Relaxed structures from a DFT study of F on O's site next to O on N's site in Si2N2O (Cmc21)

They can include metastable forms, forms that only their symmetry keeps from distorting, and reference structures, such as a clean host or a free molecule. Many lattices were held, and may come from another functional. Learned potentials proposed many of the starting structures, and made any amorphous part.

A supercell with the defect (1 F, 63 N, 32 O and 64 Si atoms, charge +1, net moment 1 μB), relaxed in HSE06:
160
Lattice="4.4423 8.2515 -9.7118 -4.4423 -8.2515 -9.7118 -13.327 -2.7505 0" pbc="T T T"
N -1.983 -0.661 -18.621
F -12.972 -4.462 -16.998
Si -11.524 -3.654 -17.047
Si -10.482 -0.837 -17.012
Si -7.342 -0.839 -16.998
Si -1.602 -0.811 -16.96
O -8.916 -1.175 -16.756
N -11.41 -2.127 -16.283
N -6.411 -2.072 -16.236
N -2.512 -2.06 -16.233
N -6.982 0.675 -16.244
O -2.187 0.759 -16.162
Si -11.773 -1.953 -14.603
Si -6.026 -1.924 -14.567
Si -2.89 -1.936 -14.555
Si -10.488 0.814 -14.571
Si -7.339 0.817 -14.568
Si -10.392 -4.68 -14.542
Si -7.287 -4.683 -14.548
Si -1.621 0.846 -14.526
O -0.043 1.134 -14.493
O -4.452 -1.589 -14.336
O -8.914 1.117 -14.322
O -8.843 -4.339 -14.221
N -10.81 -6.183 -13.81
N -11.391 -3.45 -13.839
N -6.36 -3.437 -13.81
N -2.491 -3.429 -13.809
N -10.884 -0.699 -13.828
N -6.946 -0.685 -13.812
N -1.975 -0.666 -13.824
N -6.407 2.061 -13.825
N -2.505 2.094 -13.802
Si -11.752 -3.588 -12.153
Si -10.474 -0.834 -12.155
Si -6.021 1.909 -12.156
Si -10.449 -6.335 -12.134
Si -7.305 -6.337 -12.133
Si -6.008 -3.576 -12.135
Si -2.868 -3.579 -12.135
Si -7.324 -0.831 -12.142
Si -1.578 -0.828 -12.141
Si -2.874 1.929 -12.122
Si -1.567 4.684 -12.135
Si 1.576 4.677 -12.136
O -8.877 -6.654 -11.884
O -13.331 -3.901 -11.941
O -4.438 -3.891 -11.883
O -8.899 -1.149 -11.925
O -4.445 1.596 -11.909
O 0.003 4.365 -11.894
N -15.273 -7.571 -11.388
N -11.383 -7.57 -11.384
N -10.828 -4.822 -11.389
N -6.922 -4.828 -11.378
N -11.382 -2.08 -11.397
N -6.403 -2.072 -11.383
N -2.496 -2.066 -11.387
N -10.837 0.674 -11.391
N -6.943 0.677 -11.387
N -1.94 0.682 -11.39
N -6.377 3.424 -11.408
N -2.477 3.431 -11.384
N 1.956 6.182 -11.368
Si -5.965 3.553 -9.753
Si -16.175 -10.179 -9.726
Si -14.912 -7.417 -9.716
Si -11.773 -7.427 -9.717
Si -6.005 -7.426 -9.697
Si -10.46 -4.678 -9.715
Si -7.301 -4.662 -9.718
Si -11.736 -1.924 -9.72
Si -6.022 -1.909 -9.715
Si -2.875 -1.917 -9.712
Si -10.453 0.832 -9.719
Si -7.311 0.838 -9.713
Si -1.553 0.821 -9.714
Si -2.829 3.571 -9.709
Si -1.582 6.336 -9.707
Si 1.556 6.329 -9.703
O -13.342 -7.102 -9.471
O -8.878 -4.393 -9.46
O -4.448 -1.593 -9.478
O 0.018 1.133 -9.482
O -8.884 1.17 -9.479
O -4.404 3.866 -9.487
O -0.009 6.666 -9.462
O -4.428 -7.162 -9.444
N -15.29 -8.924 -8.964
N -11.401 -8.933 -8.954
N -10.863 -6.178 -8.961
N -11.357 -3.424 -8.959
N -6.397 -3.418 -8.953
N -2.51 -3.429 -8.958
N -10.823 -0.675 -8.962
N -6.943 -0.67 -8.955
N -1.946 -0.681 -8.957
N -6.365 2.07 -8.959
N -2.446 2.073 -8.951
N -6.831 4.83 -8.992
N 1.942 4.824 -8.954
N -6.911 -6.17 -8.926
N -1.938 4.826 -8.949
Si -10.527 -6.326 -7.289
Si -7.422 -6.223 -7.305
Si -11.752 -3.568 -7.291
Si -6.018 -3.551 -7.284
Si -2.88 -3.579 -7.286
Si -10.457 -0.819 -7.287
Si -7.313 -0.81 -7.283
Si -1.562 -0.837 -7.286
Si -5.938 1.883 -7.296
Si -2.829 1.902 -7.284
Si -1.587 4.672 -7.275
Si 1.558 4.666 -7.288
O -8.942 -6.646 -7.057
O -13.318 -3.916 -7.063
O -4.385 1.49 -7.086
O -4.455 -3.897 -7.037
O -8.884 -1.125 -7.033
O -0.011 4.361 -7.028
N -15.311 -7.596 -6.53
N -10.845 -4.817 -6.529
N -6.956 -4.794 -6.517
N -11.38 -2.062 -6.532
N -6.392 -2.054 -6.525
N -2.488 -2.078 -6.526
N -10.835 0.692 -6.529
N -6.92 0.697 -6.529
N -1.902 0.673 -6.521
N -6.164 3.423 -6.528
N -2.508 3.422 -6.519
Si -10.476 -4.678 -4.858
Si -11.745 -1.918 -4.858
Si -6.01 -1.905 -4.855
Si -2.864 -1.922 -4.854
Si -10.447 0.832 -4.859
Si -7.301 0.838 -4.858
Si -7.327 -4.641 -4.837
Si -1.551 0.819 -4.847
O -8.901 -4.356 -4.611
O -4.437 -1.594 -4.616
O -8.876 1.17 -4.629
O 0.015 1.154 -4.594
N -11.385 -3.43 -4.105
N -6.39 -3.415 -4.096
N -2.504 -3.433 -4.098
N -10.816 -0.676 -4.107
N -6.937 -0.67 -4.1
N -1.936 -0.687 -4.09
N -2.479 2.057 -4.09
Si -11.751 -3.579 -2.435
Si -10.453 -0.825 -2.434
Si -7.313 -0.825 -2.429
Si -1.564 -0.831 -2.418
O -13.32 -3.903 -2.17
O -8.883 -1.149 -2.185
N -11.382 -2.067 -1.686
N -6.39 -2.065 -1.668
N -1.944 0.674 -1.65
